First-principles data

rhombohedral In5N4P [R3m] (-0.75% [0001] uniaxial strain) was studied in r2SCAN-L, where its mean density of states in a window of roughly ±0.2 eV centred on E_F equals 0.069 states/eV per atom. trigonal Ga5InAs6 [P31m] (+3% [11-20] uniaxial strain) was studied in GFN1-xTB (tight binding), where its mean atomic volume equals 24.5 Å³ per atom. orthorhombic ordered Ba0.25Sr0.75S [Cmmm] was studied in PET-OMat-S+D3(BJ) (machine-learned potential) (remark: without LO-TO splitting), where its highest phonon wavenumber at q = 0 (without LO–TO splitting) equals 254 1/cm. Within MVS, monoclinic AgKB2O4 [Cm] is found to have a CBM effective mass of 0.78 mₑ. Within PET-OMat-S (machine-learned potential), tetragonal Ru2SrSiP [I4mm] (remark: without LO-TO splitting) is found to have a highest phonon wavenumber at q = 0 (without LO–TO splitting) of 378 1/cm. Within r2SCAN+D4, hexagonal LaAgO2 [P63/mmc] (remark: without LO-TO splitting) is found to have a highest phonon wavenumber at q = 0 (without LO–TO splitting) of 453 1/cm. TiZrGe2As2 [P4mm] was studied in OFR2, where its mean density of states in a window of roughly ±0.2 eV centred on E_F equals 0.366 states/eV per atom. Within DFT-HSE06, trigonal HgSnS2 [P3m1] is found to have an E_f of -0.31 eV atom⁻¹. rhombohedral Tl2YCsI6 [R3] was studied in DFT-r2SCAN, where its direction-averaged optical dielectric constant equals 3.714, its orientationally averaged refractive index in the long-wavelength limit equals 1.927 and its n_e − n_o equals -0.022. Within DFT-HSE06, monoclinic TaLi2NaO4 [C2/m] (remark: doubtful: it includes the strain energy of another functional's geometry) is found to have an energy relative to the composition-weighted average of Li3TaO4 and Na3TaO4 in their C2/m forms of 22.36 meV per atom. Within DFT-PBEsol, hexagonal gadolinium(III) oxide [P-3m1] is found to have a maximum phonon frequency at Γ (simulation cell) of 572.9 1/cm and a maximum site-projected spin moment of 6.839 μ_B. Within DFT-PBEsol, tetragonal ordered Cs0.5Li0.5I [P4/nmm] (+1.5% [001] uniaxial strain) is found to have a mean atomic volume of 40.3 Å³ per atom. trigonal TaSi4C4Sn [P3m1] was studied in optB88-vdW, where its mean density of states in a window of roughly ±0.2 eV centred on E_F equals 0.373 states/eV per atom. Within PET-OMat-S (machine-learned potential), orthorhombic Ga2Fe [Pmmm] is found to have a Debye temperature from elastic constants of 392.1 K. hexagonal Ga2CuAuO4 [P-6m2] (P = 4 GPa) was studied in DFT-HSE06, where its mean atomic volume equals 11.3 Å³ per atom. cubic Pt3V [Pm-3m] was studied in HISS, where its computed E_g equals 0.00 eV.